First-principles data

| Compound | Space group | System | Functional | Result |
|---|---|---|---|---|
| eta-Ti₃Cu₃O | - | (110) slab, Ti₂Cu₃O termination above Cu and, on the other side, Cu termination above 2 Ti | r2SCAN | mean surface energy 1.96 J/m²; mean tensile surface stress averaged over directions 1.4 N/m |
| YNi₄Al₈ | I4/mmm, No. 139 | (101) slab, half a plane of Al termination above Al and Ni₂Al₂ and, on the other side, half a plane of Al termination above YNi₂Al₂ | r2SCAN | mean surface energy 1.80 J/m²; mean tensile surface stress averaged over directions 1.2 N/m |
| MgIr₄ZnGa₂ | P4/mmm, No. 123 | (101) slab, half a plane of Ir termination above 2 Ga and, on the other side, half a plane of Ir termination above MgZn | r2SCAN | mean surface energy 2.40 J/m²; mean tensile surface stress averaged over directions 2.6 N/m |
| Sr₂Pd₂Al | Fdd2, No. 43 | (111) slab, Sr termination above Al and, on the other side, SrPd termination above Sr | r2SCAN | mean surface energy 0.78 J/m²; mean tensile surface stress averaged over directions 1.0 N/m |
| Y₃Ag₂Al₃ | Cmcm, No. 63 | (001) slab, YAl termination above Y and, on the other side, Y termination above Ag | r2SCAN | mean surface energy 1.21 J/m²; mean tensile surface stress averaged over directions 0.6 N/m |
| A15 V₃Au | - | (100) slab, half a plane of V termination above V₂Au | r2SCAN | mean surface energy 2.37 J/m²; mean tensile surface stress averaged over directions 0.9 N/m |
| LaYV₂O₈ | I4̄m2, No. 119 | (101) slab, Y termination above 2 O and, on the other side, La termination above 2 O | r2SCAN | mean surface energy 0.95 J/m²; filled surface states above valence top 0.34 eV; mean tensile surface stress averaged over directions 0.4 N/m |
| HgIn | R3̄m, No. 166 | (0001) slab, In termination above Hg and, on the other side, Hg termination above In | r2SCAN | mean surface energy 0.53 J/m²; mean tensile surface stress averaged over directions 0.7 N/m |
| ScNi₂ | Fd3̄m, No. 227 | (110) slab, Ni termination above ScNi and, on the other side, ScNi termination above Ni | r2SCAN | mean surface energy 2.12 J/m²; mean tensile surface stress averaged over directions 0.9 N/m |
| AlIrO4 | Cmmm | (110) surface, ending in half a plane of O over Al and, on the other side, ending in half a plane of O over O and Ir | r2SCAN | mean surface energy 1.97 J/m²; mean tensile surface stress averaged over directions -0.6 N/m |
| Sr₃Cu₂Sc₂O₅S₂ | I4/mmm, No. 139 | (101) slab, ScO termination above O and, on the other side, S termination above Cu | r2SCAN | mean surface energy 0.88 J/m²; empty surface states below conduction bottom 0.40 eV; mean tensile surface stress averaged over directions 1.0 N/m |
| tau1-Fe₃Al₃Si₂ | - | (010) slab, Fe₂Si termination above Si and, on the other side, 2 Al termination above Fe | r2SCAN | mean surface energy 1.78 J/m²; mean tensile surface stress averaged over directions 0.6 N/m |